First-principles data

crystal & space group & system & functional & result \\
\hline
Ir₅NiGe₃Si₃ & Imm2 & in the unit cell of Co₅NiGe₃Si₃ & PBEsol & average nearest-neighbour interatomic distance 2.383 Å; mean first-shell distance at the Ir site 2.550 Å \\
Sc₂In₂AlGaN₆ & Pm & - & PBE & cell parameter a 5.537 Å; b-axis length 3.178 Å; c-axis length 7.674 Å; mass per unit volume 6.151 g/cc; average nearest-neighbour interatomic distance 2.179 Å; β angle of the conventional unit cell 90.19 deg \\